Calculated properties

[a mean-field microkinetic model on rev-vdW-DF2 (worse than guessing on published processes)] thermal ALD of Mo5Si3 from molybdocene dihydride with subsequent SiH3CH3 doses, on the (110) face of Mo5Si3 terminated by Si, doses: 10 Pa for 2 s then 100 Pa for 10 s, with 5 s purges (remark: this model missed its lab check; the model has no sink for the precursor's carbon, so any that stays limits growth; no growth of Mo5Si3, with solid C favoured; that may be false, as this functional puts deposition too far uphill): net Mo deposition per ALD cycle at 100 °C = 0.00 atoms/nm², net Si deposition per ALD cycle at 100 °C = 0.00 atoms/nm², net Mo deposition per ALD cycle at 200 °C = 0.00 atoms/nm², net Si deposition per ALD cycle at 200 °C = 0.00 atoms/nm², net Mo deposition per ALD cycle at 300 °C = 0.00 atoms/nm², net Si deposition per ALD cycle at 300 °C = 0.00 atoms/nm²
[a mean-field microkinetic model on rev-vdW-DF2 (worse than guessing on published processes)] thermal ALD of Mo on Mo(111) from MoCl4, then SiH4, doses: 10 Pa for 2 s then 100 Pa for 10 s, with 5 s purges (remark: this model missed its lab check; some by-products' volatility is assumed; by-products leave only because the model's crowding weakens their binding; self-limited growth, with solid MoSi2 favoured): net Mo deposition per ALD cycle at 200 °C = 1.1 atoms/nm², net Mo deposition per ALD cycle at 300 °C = 3.2 atoms/nm²
[a mean-field microkinetic model on RPBE//rev-vdW-DF2 (worse than guessing on published processes)] thermal ALD of Mo2N on Mo/N-terminated β-Mo2N(001) from MoCl5, then (CH3)3CNH2, doses: 10 Pa for 2 s then 100 Pa for 10 s, with 5 s purges (remark: this model missed its lab check; the model lacks some of a nitride's states, so a lack of growth may be false; no growth of Mo2N, with solid MoCl2 favoured; that may be false, as this functional puts deposition too far uphill): net Mo deposition per ALD cycle at 100 °C = 0.00 atoms/nm², net N deposition per ALD cycle at 100 °C = 0.00 atoms/nm², net Mo deposition per ALD cycle at 200 °C = 0.00 atoms/nm², net N deposition per ALD cycle at 200 °C = 0.00 atoms/nm², net Mo deposition per ALD cycle at 300 °C = 0.00 atoms/nm², net N deposition per ALD cycle at 300 °C = 0.00 atoms/nm²
[a mean-field microkinetic model on r2SCAN+rVV10//rev-vdW-DF2 (worse than guessing on published processes)] thermal (non-plasma) ALD of MoSi2 on the Mo/Si-terminated tetragonal MoSi2(110) surface, MoF6 first, then SiH3CH3, doses: 10 Pa for 2 s then 100 Pa for 10 s, with 5 s purges (remark: this model missed its lab check; saturation is unsure, as dense layers rebuild the surface; no growth of MoSi2, with solid C favoured; that may be false, as this functional puts deposition too far uphill): net Mo deposition per ALD cycle at 100 °C = 0.00 atoms/nm², net Si deposition per ALD cycle at 100 °C = -0.017 atoms/nm², net Mo deposition per ALD cycle at 200 °C = 0.00 atoms/nm², net Si deposition per ALD cycle at 200 °C = 0.00 atoms/nm²